According to DFT-PBEsol, Ca on H on 2-plane ZnS on GaP(110) has a decimal logarithm of the density of states at the middle of the band gap of 12.85 per eV and cm² and a W$_{sep}$ of 1.45 J m-2.
According to DFT-r2SCAN, PbTl$_{2}$Pd$_{2}$Mg (R3m, #160) has a crystal density of 10.09 g/cm³, an energy above the lowest-energy combination of other phases of 90 meV/atom, an E$_{coh}$ of 3.06 eV per atom and a D(E$_{F}$) of 0.34 per eV per atom.
At the DFT-r2SCAN level, AgLi$_{3}$Te$_{2}$ (Ia$\bar{3}$, #206) shows a crystal density of 4.55 g/cm³, an energy above the lowest-energy combination of other phases of 3 meV/atom and an E$_{coh}$ of 2.94 eV per atom.
According to DFT-PBE, half-Heusler BiCuMg has a formation energy from the elements of -0.13 eV per atom.